First-principles data

Compound & Space group & System & Functional & Remark & ΔEf [eV] \\
\hline
In3Al5P8 & R3m & neutral Al interstitial, 48-atom cell, from the pure elements & DFT-r2SCAN & - & 3.57 \\
Al9Hf2Sc & #123 & neutral point defect V_{Al} (site 4 of 4), 24-atom supercell, elemental reference states & r2SCAN+SOC & doubtful: it includes the strain energy of another functional's geometry & 1.44 \\
GaCo3Mg2 & #166 & neutral point defect V_{Co}, 24-atom supercell, elemental reference states & DFT-r2SCAN & - & 1.58 \\
Rb2AgPS4 & P-1 & neutral S vacancy (site 2 of 4), 32-atom cell, from the pure elements & DFT-HSE06 & doubtful: it includes the strain energy of another functional's geometry & 1.54 \\